Computed values

Compound & Case & Theory & Remark & Result \\
\hline
the gas-phase reaction Mo(PhMe)2 → Mo(PhMe) + PhMe & - & ωB97M(2)//PBE0-D3(BJ) & not checked against measurements & reaction enthalpy Δ$_r$H at T = 298 K 388.2 kJ/mol \\
the gas-phase reaction P(tBu)3 → PH(tBu)2 + Me2C=CH2 & - & ωB97M(2)//PBE0-D3(BJ) & not checked against measurements & reaction enthalpy ΔH$_r$ at T = 298 K 39.4 kJ/mol \\
reaction of MoO$_2$Cl$_2$ with Si$_2$H$_6$ to form MoO$_2$(SiH$_3$)Cl and SiH$_3$Cl in the gas phase & - & PBE0-D3(BJ)//ωB97X-D3(BJ) & not checked against measurements; a species has a lower, rearranged form & enthalpy change of the reaction at 298 K 27.5 kJ/mol \\
the gas-phase reaction InH3 + H2S → InH2(SH) + H2 & - & ωB97M-V//PBE0-D3(BJ) & not checked against measurements & reaction enthalpy ΔH$_r$ at T = 298 K -80.2 kJ/mol; Gibbs free energy change of the reaction at 298 K and 1 bar -76 kJ/mol; Gibbs free energy change of the reaction at 500 K and 1 bar -74 kJ/mol; Gibbs free energy change of the reaction at 700 K and 1 bar -73 kJ/mol \\
the gas-phase reaction (CH3)2NNH2 → CH3NNH2 + CH3 & - & PBE0-D3(BJ) & not checked against measurements & reaction enthalpy Δ$_r$H at T = 298 K 253.9 kJ/mol; reaction entropy ΔS at T = 298 K and p = 1 bar 174 J/(mol K) \\
the gas-phase reaction InMe2(iBu) → InHMe2 + Me2C=CH2 & - & r2SCAN-D4//PBE0-D3(BJ) & not checked against measurements & reaction enthalpy ΔH$_r$ at T = 298 K 83.4 kJ/mol \\
gas-phase insertion Pt(CH3)2(cod) + SiF2 → Pt(SiF2CH3)(CH3)(cod) & cod: 1,5-cyclooctadiene & PW6B95-D3(BJ)//ωB97X-D3(BJ) & the same calculation in ωB97M-V missed its lab check on transition metals' reaction enthalpies & enthalpy change of the reaction at 298 K -256.0 kJ/mol \\
gas-phase reaction Al(C2H5)Cl2 → Al(CH2)Cl2 + CH3 & - & ωB97M(2)//PBE0-D3(BJ) & not checked against measurements & reaction enthalpy Δ$_r$H at T = 298 K 354.7 kJ/mol \\
gas-phase reaction GeH3(tBu) → GeH4 + Me2C=CH2 & - & ωB97M-V//PBE0-D3(BJ) & not checked against measurements & reaction enthalpy ΔH$_r$ at T = 298 K 89.3 kJ/mol; Gibbs free energy change of the reaction at 298 K and 1 bar 44 kJ/mol; Gibbs free energy change of the reaction at 500 K and 1 bar 13 kJ/mol; Gibbs free energy change of the reaction at 700 K and 1 bar -17 kJ/mol \\
gas-phase reaction NbI3 → NbI2 + I & - & r2SCAN+rVV10//PBE0-D3(BJ) & not checked against measurements & reaction enthalpy Δ$_r$H at T = 298 K 292.5 kJ/mol \\
the gas-phase reaction Al(CH3)2Cp → Al(cyclo[CCHCHCHCH])(CH3) + CH4 & - & ωB97M-V//PBE0-D3(BJ) & not checked against measurements & reaction enthalpy Δ$_r$H at T = 298 K 202.7 kJ/mol \\
the gas-phase ligand exchange TiF4 + Si2H6 → TiHF3 + SiH3SiH2F & - & CCSD(T)//ωB97X-D3(BJ) & not checked against measurements & enthalpy change of the reaction at 298 K 77.1 kJ/mol \\
gas-phase reaction BH2(NH2) → BH + NH3 & - & r2SCAN-D4//PBE0-D3(BJ) & not checked against measurements; the program warned about an electronic state & reaction enthalpy ΔH$_r$ at T = 298 K 514.0 kJ/mol \\
gas-phase insertion pathway from GaF$_3$ + SiF$_2$ to Ga(SiF$_3$)F$_2$ & - & PBE0-D3(BJ)//ωB97X-D3(BJ) & - & enthalpy change of the reaction at 298 K -241.8 kJ/mol \\
gas-phase reaction CH3CH2SH + cyclo[OSiH2OSiH2] → CH3CH2SSiH2OSiH2OH & second reactant: a molecular model of a siloxane ring of two Si; surface modeled: silica & PW6B95-D3(BJ)//ωB97X-D3(BJ) & not checked against measurements & enthalpy change of the reaction at 298 K -80.9 kJ/mol \\
gas-phase reaction CoH(PF3)4 → CoH(PF3)3 + PF3 & - & r2SCAN-D4//PBE0-D3(BJ) & the same calculation in ωB97M-V missed its lab check & reaction enthalpy Δ$_r$H at T = 298 K 216.3 kJ/mol \\
gas-phase reaction cyclo[CH(SiH3)CHCHCHCH] → cyclo[C(SiH3)CHCHCHCH] + H & - & RPBE//PBE0-D3(BJ) & not checked against measurements & reaction enthalpy Δ$_r$H at T = 298 K 322.3 kJ/mol \\
the gas-phase reaction Ni(CH2CHCH2)Cp → NiHCp + CH2CCH2 & - & ωB97M-V//PBE0-D3(BJ) & not checked against measurements; unsure, as CCSD(T) disagrees & reaction enthalpy Δ$_r$H at T = 298 K 244.8 kJ/mol \\
RhCl(CO)$_2$ + SiH$_2$I$_2$ → RhI(CO)$_2$ + SiH$_2$ClI (gas-phase ligand exchange) & - & PBE0-D3(BJ)//ωB97X-D3(BJ) & not checked against measurements & enthalpy change of the reaction at 298 K -41.6 kJ/mol \\
the gas-phase addition WOCl4 + CH3OH → W(CH3O)(OH)Cl4 & - & PBE0-D3(BJ)//ωB97X-D3(BJ) & not checked against measurements & enthalpy change of the reaction at 298 K -37.6 kJ/mol \\
gas-phase reaction Ir(acac)(chd) + H2 → IrH(chd) + Hacac & acac: acetylacetonato, chd: 1,3-cyclohexadiene & ωB97M(2)//PBE0-D3(BJ) & not checked against measurements & reaction enthalpy ΔH$_r$ at T = 298 K 173.2 kJ/mol \\
gas-phase reaction MoOBr4 + H2 → Mo(O)HBr3 + HBr & - & PBE0-D3(BJ) & not checked against measurements & reaction enthalpy ΔH$_r$ at T = 298 K 39.9 kJ/mol; reaction entropy ΔS$_r$ (298 K, 1 bar) 41 J/(mol K) \\
gas-phase reaction TiCl3(NMe2) → TiHCl3 + MeN=CH2 & - & r2SCAN-D4//PBE0-D3(BJ) & not checked against measurements & reaction enthalpy ΔH$_r$ at T = 298 K 248.0 kJ/mol \\
the gas-phase ligand exchange HfCl4 + SiH3N(CH3)2 → Hf(N(CH3)2)Cl3 + SiH3Cl & - & ωB97M-V//ωB97X-D3(BJ) & not checked against measurements & enthalpy change of the reaction at 298 K 22.8 kJ/mol; ΔG of reaction at 100 °C and 1 bar 21.8 kJ/mol; ΔG of reaction at 200 °C and 1 bar 21.9 kJ/mol; ΔG of reaction at 300 °C and 1 bar 22.1 kJ/mol; ΔG of reaction at 400 °C and 1 bar 22.4 kJ/mol \\
the gas-phase reaction SiBr2(CH3)2 → C2H6 + SiBr2 & - & CCSD(T)//PBE0-D3(BJ) & not checked against measurements & reaction enthalpy Δ$_r$H at T = 298 K 208.0 kJ/mol \\
gas-phase reaction Ru(CH3)Cp(CO)2 → Ru(CH3)(CO)2 + Cp & - & r2SCAN-D4//PBE0-D3(BJ) & not checked against measurements & reaction enthalpy Δ$_r$H at T = 298 K 400.1 kJ/mol \\
the gas-phase abstraction Ir(MeCp)(chd) + NH2 → Ir(cyclo[C(CH2)CHCHCHCH])(chd) + NH3 & chd: 1,3-cyclohexadiene & r2SCAN-D4//ωB97X-D3(BJ) & the same calculation in ωB97M-V missed its lab check on transition metals' reaction enthalpies & enthalpy change of the reaction at 298 K -68.0 kJ/mol \\
gas-phase reaction TiCp2Me2 + NH3 → TiCpMe2(NH2) + CpH & - & ωB97M-V//PBE0-D3(BJ) & not checked against measurements & reaction enthalpy ΔH$_r$ at T = 298 K 69.1 kJ/mol; Gibbs free energy change of the reaction at 298 K and 1 bar 52 kJ/mol; Gibbs free energy change of the reaction at 500 K and 1 bar 39 kJ/mol; Gibbs free energy change of the reaction at 700 K and 1 bar 27 kJ/mol \\
the gas-phase reaction TaH3Cp2 → TaH2Cp2 + H & - & PBE0-D3(BJ) & not checked against measurements & reaction enthalpy Δ$_r$H at T = 298 K 258.9 kJ/mol; reaction entropy ΔS at T = 298 K and p = 1 bar 122 J/(mol K) \\
gas-phase ligand exchange Rh(CH2CHCHCH2)Cp + AlCl3 → Rh(CH2CHCHCH2)Cl + AlCpCl2 & - & PW6B95-D3(BJ)//ωB97X-D3(BJ) & not checked against measurements & enthalpy change of the reaction at 298 K 136.8 kJ/mol \\
gas-phase reaction CHCF → CHC + F & - & r2SCAN+rVV10//PBE0-D3(BJ) & not checked against measurements & reaction enthalpy Δ$_r$H at T = 298 K 542.6 kJ/mol \\
the gas-phase ligand exchange HfCl4 + AlH(CH3)2 → HfHCl3 + Al(CH3)2Cl & - & PBE0-D3(BJ)//ωB97X-D3(BJ) & not checked against measurements & enthalpy change of the reaction at 298 K 27.0 kJ/mol \\